First-principles data

## Pt3Al [I4/mcm], Ge substituting for Pt (site 1 of 2), 1 in 24
DFT-r2SCAN results
unit-cell edge length a: 5.527 angstrom
lattice parameter c: 7.706 angstrom
⟨d_NN⟩ (dopant site, 12-fold coordination): 2.749 angstrom
volumetric strain based on volume per atom: -0.289 %

## Co2Pt2Cu [Imm2]
DFT-PBEsol results
unit-cell edge length a: 2.651 angstrom
b: 3.586 angstrom
lattice parameter c: 13.34 angstrom
density: 14.97 g/cm³
average nearest-neighbour interatomic distance: 2.481 angstrom
minimum interatomic distance: 2.420 angstrom

## Nb2C [P-3m1], point defect Ti_{Nb}, 1 out of 18
DFT-PBEsol results
density of electronic states g(E) within roughly 0.4 eV on either side of the Fermi level: 0.539 states/eV per atom

## PtPdNi2 [R-3m], point defect Co_{Ni} (next to 9 Ni and 3 Pd), Co doping level: 25%
N12 results
density of electronic states g(E) within roughly 0.4 eV on either side of the Fermi level: 1.453 states/eV per atom
spin polarization ratio near the Fermi energy: -43.28 %
total spin moment per cell: 4.066 Bohr magnetons
largest local spin magnetic moment μ_spin: 1.767 Bohr magnetons

## YFeC [P42/mmc]
r2SCAN+rVV10 results
density of electronic states g(E) within roughly 0.4 eV on either side of the Fermi level: 0.644 states/eV per atom
spin polarization ratio near the Fermi energy: -45.47 %
largest local spin magnetic moment μ_spin: 1.877 Bohr magnetons

## Bi3PS3(010) slab [P2_1/m], 8.1 Å thick film
PBEsol+D3(BJ) results
remark: doubtful: it includes the strain energy of another functional's geometry
specific surface energy: 0.67 J/m²

## Sc6As5Se [C2/m]
r2SCAN-L results
density of electronic states g(E) within roughly 0.4 eV on either side of the Fermi level: 0.218 states/eV per atom

## FeRh5Ga4(110) slab [P4/mmm], 4.2 Å thick film
AM05 results
remark: doubtful: it includes the strain energy of another functional's geometry
specific surface energy: 1.87 J/m²